{"formula": "HNEtMe adsorbed on bare α-Al2O3(0001)", "case": "coverage 0.73 per nm², intact", "xc": "RPBE-D3//r²SCAN+rVV10", "adsorption energy, negative when adsorption is favourable [eV]": -2.09}
{"formula": "InCl3 adsorbed on the hydroxylated (010) surface of β-Ga2O3 bearing 5.8 terminal OH/nm² and 5.8 bridging OH/nm²", "case": "coverage 0.73 per nm², intact", "xc": "ωB97M-V//r²SCAN+rVV10", "remark": "not checked against measurements; counts from the monomer, though the vapour can be largely dimers", "adsorption energy, negative when adsorption is favourable [eV]": -2.65}
{"formula": "CF3(ads) on clean W(110)", "case": "coverage 0.88 per nm², intact", "xc": "r²SCAN+rVV10", "remark": "this method missed its lab check; at best metastable, as a reacted form is lower in r2SCAN+rVV10", "adsorption energy, negative when adsorption is favourable [eV]": -2.61}
{"formula": "B2H6/β-Si3N4(0001) with 6.0 NH2 and 6.0 NH per nm²", "case": "coverage 0.67 per nm², intact", "xc": "rev-vdW-DF2//r²SCAN+rVV10", "remark": "not checked against measurements", "adsorption energy, negative when adsorption is favourable [eV]": -0.30}
{"formula": "Al(C2H5)3 adsorbed on Al-terminated θ-CuAl2(001) precovered with 6.2 C2H5 per nm²", "case": "1.46 nm² cell", "xc": "optB88-vdW//rev-vdW-DF2", "remark": "the same calculation in rev-vdW-DF2 missed its lab check on clean surfaces; the surface itself rearranges", "surface binding energy of the adsorbate, E_b (negative if bound) [eV]": -0.83}
{"formula": "atomic F adsorbed on α-quartz SiO2(0001) with 9.7 F per nm²", "case": "coverage 0.70 per nm²", "xc": "RPBE-D3//r²SCAN+rVV10", "remark": "not checked against measurements; a bond of the surface opens", "adsorption energy, negative when adsorption is favourable [eV]": -0.92, "E_ads (vs. ½ F2) [eV]": 0.06}
{"formula": "1,3-c-C6H8 adsorbate on Ru(10-15)", "case": "chd: 1,3-cyclohexadiene", "xc": "optB88-vdW//rev-vdW-DF2", "remark": "the same calculation in rev-vdW-DF2 missed its lab check", "surface binding energy of the adsorbate, E_b (negative if bound) [eV]": -2.97, "formation energy (reference species: CH4(g), H2(g)) [eV]": 3.54}
{"formula": "SiI2 adsorbate on PtSi(011) with Si termination, indexed with axes b < a < c", "xc": "RPBE//rev-vdW-DF2", "remark": "the same calculation in rev-vdW-DF2 missed its lab check", "surface binding energy of the adsorbate, E_b (negative if bound) [eV]": -1.36, "formation energy relative to HI(g), SiH4(g) and H2(g) [eV]": -1.39}
{"formula": "SiMe4 adsorbed on Si0.5Ge0.5(100)-(2×1), with one H on each dimer atom", "case": "coverage 0.82 per nm², intact", "xc": "HSE06-D3//r²SCAN+rVV10", "remark": "not checked against measurements; one random arrangement of the alloy", "adsorption energy, negative when adsorption is favourable [eV]": -0.42}
{"formula": "ethanethiol/Mo(110) adsorption system with a bare substrate surface", "case": "coverage 0.89 per nm², intact", "xc": "RPA@PBEsol//r²SCAN+rVV10", "remark": "not checked against measurements; at best metastable, as a reacted form is lower in r2SCAN+rVV10", "adsorption energy, negative when adsorption is favourable [eV]": -1.52}
{"formula": "Si-terminated hexagonal MoSi2(10-11) with adsorbed CH3CH2CH3", "xc": "RPBE//rev-vdW-DF2", "remark": "the same calculation in rev-vdW-DF2 missed its lab check", "surface binding energy of the adsorbate, E_b (negative if bound) [eV]": 0.17, "formation energy (reference species: CH4(g), H2(g)) [eV]": 1.77}
{"formula": "HfBr4 adsorbed on 4H-SiC(0001), with one OH on each top Si atom", "case": "coverage 1.02 per nm², intact", "xc": "r²SCAN+rVV10", "remark": "not checked against measurements; an idealized termination", "adsorption energy, negative when adsorption is favourable [eV]": -0.87}